Computed values

RPBE run on lone Mo adatom on the Ag-alloyed W(110) surface, with Ag in 25% of top-layer sites (remark: the same calculation in r2SCAN+rVV10 missed its lab check on metal adatoms; the added element's arrangement is assumed) finished: E_ads (vs. isolated atom, negative = bound) = -5.066 eV
r2SCAN+rVV10 run on one adsorbed Co atom on an Cu(100) substrate (remark: this method missed its lab check on metal adatoms) finished: E_ads (vs. isolated atom, negative = bound) = -3.412 eV
RPBE run on single W adatom on 1 ML pseudomorphic W/Ru(0001) (remark: the same calculation in r2SCAN+rVV10 missed its lab check on metal adatoms; the added element's arrangement is assumed) finished: E_ads (vs. isolated atom, negative = bound) = -6.437 eV